Computed values

Task: estimate the transition-state theory on optB88-vdW//r2SCAN+rVV10 result for tricarbonyl(2,3-dimethylbutadiene)ruthenium adsorbed on a full inhibitor layer of bis(dimethylamino)dimethylsilane (bound by SiMe2(NMe2)2 + H* → SiC4H12N* + C2H7N; 0.7 per nm²) on methylated amorphous SiO2 (a model of SiOCH), with 2.8 Si-CH3 and 1.4 OH per nm² (1.45 nm² cell) (remark: not checked against measurements; one patch of a glass that a learned potential made; the slab may have a lower form; with estimated vibrations).
Answer: lg(k_des/s⁻¹), molecular desorption, T = 150 °C 9.9, lg(k_des/s⁻¹), molecular desorption, T = 250 °C 11.5 and lg(k_des/s⁻¹), molecular desorption, T = 350 °C 12.6

Q: What does transition-state theory on optB88-vdW//r2SCAN+rVV10 give for bis(2,4-dimethylpentadienyl)ruthenium adsorbed on a full inhibitor layer of acetic acid (bound by AcOH → C2H3O2* + ½ H2; 7.6 per nm²), less one molecule per cell, on bare (0001) face of ruthenium (1.57 nm² periodic slab model) (remark: not checked against measurements; with estimated vibrations)?
A: The lg(k_des/s⁻¹), molecular desorption, T = 150 °C is 11.4 and the lg(k_des/s⁻¹), molecular desorption, T = 250 °C is 12.8.

Task: estimate the transition-state theory on rev-vdW-DF2//r2SCAN+rVV10 result for (benzene)(1,3-cyclohexadiene)ruthenium adsorbed on a full inhibitor layer of aniline (bound by aniline → C6H6N* + ½ H2; 4.5 per nm²), less one molecule per cell, on pristine (100) surface of TiN (1.78 nm² periodic slab model) (remark: not checked against measurements; its electronic state is in doubt; with estimated vibrations).
Answer: lg(k_des/s⁻¹), molecular desorption, T = 150 °C 12.1

Q: What does transition-state theory on rev-vdW-DF2//r2SCAN+rVV10 give for (cyclopentadienyl)tris(dimethylamido)hafnium adsorbed on a full inhibitor layer of iodoethane (bound by EtI → C2H4* + I* + ½ H2; 2.7 per nm²) on bare (110) face of tungsten (1.48 nm² periodic slab model) (remark: not checked against measurements; with estimated vibrations)?
A: The lg(k_des/s⁻¹), molecular desorption, T = 150 °C is 12.7.

Task: estimate the transition-state theory on rev-vdW-DF2//r2SCAN+rVV10 result for tris(dimethylamino)(methyl)silane adsorbed on a-Al2O3 with a surface OH coverage of 7.2 per nm² (1.11 nm² periodic slab model) (remark: not checked against measurements; one patch of a glass that a learned potential made; the slab has a lower form).
Answer: lg(k_des/s⁻¹), molecular desorption, T = 150 °C 11.5

Task: estimate the transition-state theory on optB88-vdW//r2SCAN+rVV10 result for tricarbonyl(trimethylenemethane)ruthenium adsorbed on a full inhibitor layer of dichlorodimethylsilane (bound by SiMe2Cl2 + H* → SiC2H6Cl* + HCl; 2.6 per nm²) on a-Si3N4 with 4.3 NH2/nm² and 4.3 NH/nm² (1.16 nm² periodic slab model) (remark: not checked against measurements; one patch of a glass that a learned potential made; the slab has a lower form; with estimated vibrations).
Answer: lg(k_des/s⁻¹), molecular desorption, T = 150 °C 10.2, lg(k_des/s⁻¹), molecular desorption, T = 250 °C 11.6 and lg(k_des/s⁻¹), molecular desorption, T = 350 °C 12.6

Task: estimate the transition-state theory on r2SCAN+rVV10 result for a full inhibitor layer of pyridine (bound by pyridine → pyridine*) on hydroxylated m-ZrO2(-111) with 4.5 × 10¹⁴ bridging OH/cm² (1.33 nm² supercell, coverage of 3.8 molecules/nm²) (remark: this method missed its lab check on layers' densities and losses; this layer may not form).
Answer: lg(k_des/s⁻¹), molecular desorption, T = 150 °C 5.7, lg(k_des/s⁻¹), molecular desorption, T = 250 °C 7.8, lg(k_des/s⁻¹), molecular desorption, T = 350 °C 9.3 and lg(k_des/s⁻¹), molecular desorption, T = 450 °C 10.3

Task: estimate the transition-state theory on HSE06-D3(BJ)//r2SCAN+rVV10 result for tetrakis(dimethylamido)hafnium adsorbed on a full inhibitor layer of pivalic acid (bound by tBuCOOH + OH* → C5H9O2* + H2O; 3.3 per nm²) on a-HfO2 with a surface OH coverage of 6.7 per nm² (1.19 nm² periodic slab model) (remark: not checked against measurements; one patch of a glass that a learned potential made; with estimated vibrations).
Answer: lg(k_des/s⁻¹), molecular desorption, T = 150 °C 12.5

Q: What does transition-state theory on rev-vdW-DF2//r2SCAN+rVV10 give for PH3 adsorbed on dimerized (100) face of Si0.5Ge0.5 (2×1 reconstruction, every dimer atom singly H-terminated) (1.22 nm² periodic slab model) (remark: not checked against measurements; one random arrangement of the alloy)?
A: The lg(k_des/s⁻¹), molecular desorption, T = 150 °C is 12.9.

Q: What does transition-state theory on ωB97M-V//r2SCAN+rVV10 give for tricarbonyl(trimethylenemethane)ruthenium adsorbed on a full inhibitor layer of (dimethylamino)trimethylsilane (bound by SiMe3(NMe2) + H* → SiC3H9* + C2H7N; 3.9 per nm²) on a-Ta2O5 with a surface OH coverage of 4.7 per nm² (1.27 nm² periodic slab model) (remark: not checked against measurements; one patch of a glass that a learned potential made; the slab has a lower form; with estimated vibrations)?
A: The lg(k_des/s⁻¹), molecular desorption, T = 150 °C is 11.4 and the lg(k_des/s⁻¹), molecular desorption, T = 250 °C is 12.6.

Q: What does transition-state theory on optB88-vdW//r2SCAN+rVV10 give for tetrakis(dimethylamido)hafnium adsorbed on a full inhibitor layer of 1-hexyne (bound by BuCCH → C6H9* + ½ H2; 6.1 per nm²) on bare (111) face of copper (1.48 nm² periodic slab model) (remark: not checked against measurements; with estimated vibrations)?
A: The lg(k_des/s⁻¹), molecular desorption, T = 150 °C is 12.7.

Q: What does transition-state theory on rev-vdW-DF2//r2SCAN+rVV10 give for H2 adsorbed on AlN(0001) (3 NH2 + 1 NH3 on every four surface Al atoms) with the surface product of N-H* + MoO2Cl2 → N-MoO2Cl* + HCl (1.00 nm² periodic slab model) (remark: not checked against measurements; the polar slab has an unscreened field; the precursor's own reaction is doubtful; the reference surface relaxed to a lower form)?
A: The lg(k_des/s⁻¹), molecular desorption, T = 150 °C is 12.6, the lg(k_des/s⁻¹), molecular desorption, T = 250 °C is 12.6, the lg(k_des/s⁻¹), molecular desorption, T = 350 °C is 12.6 and the lg(k_des/s⁻¹), molecular desorption, T = 450 °C is 12.5.

Q: What does transition-state theory on optB88-vdW//r2SCAN+rVV10 give for H2 adsorbed on Si(100)-(2×1) with two H per dimer, one on each dimer atom (1.18 nm² periodic slab model) (remark: not checked against measurements)?
A: The lg(k_des/s⁻¹), molecular desorption, T = 150 °C is 12.6, the lg(k_des/s⁻¹), molecular desorption, T = 250 °C is 12.6, the lg(k_des/s⁻¹), molecular desorption, T = 350 °C is 12.6 and the lg(k_des/s⁻¹), molecular desorption, T = 450 °C is 12.5.

Q: What does transition-state theory on rev-vdW-DF2//r2SCAN+rVV10 give for bis(ethylcyclopentadienyl)ruthenium adsorbed on a full inhibitor layer of (dimethylamino)trimethylsilane (bound by SiMe3(NMe2) + H* → SiC3H9* + C2H7N; 2.7 per nm²) on OH-terminated a-WO3 (4.1 OH/nm²) as a model for tungsten native oxide (1.46 nm² periodic slab model) (remark: not checked against measurements; one patch of a glass that a learned potential made; with estimated vibrations)?
A: The lg(k_des/s⁻¹), molecular desorption, T = 150 °C is 12.3.

Q: What does transition-state theory on rev-vdW-DF2//r2SCAN+rVV10 give for H2 adsorbed on a full inhibitor layer of acetic acid (bound by AcOH + OH* → C2H3O2* + H2O; 4.1 per nm²) on amorphous TiO2 with 4.1 OH per nm² (1.46 nm² cell) (remark: r2SCAN+rVV10 missed its lab check on layers' densities and losses; one patch of a glass that a learned potential made)?
A: The lg(k_des/s⁻¹), molecular desorption, T = 350 °C is 13.0 and the lg(k_des/s⁻¹), molecular desorption, T = 450 °C is 13.0.

Q: What does transition-state theory on optB88-vdW//r2SCAN+rVV10 give for trimethylgallium adsorbed on a full inhibitor layer of butanethiol (bound by BuSH → C4H9S* + ½ H2; 5.9 per nm²), less one molecule per cell, on bare Mo(110) (1.54 nm² cell) (remark: not checked against measurements; with estimated vibrations)?
A: The lg(k_des/s⁻¹), molecular desorption, T = 150 °C is 10.9, the lg(k_des/s⁻¹), molecular desorption, T = 250 °C is 11.9 and the lg(k_des/s⁻¹), molecular desorption, T = 350 °C is 12.6.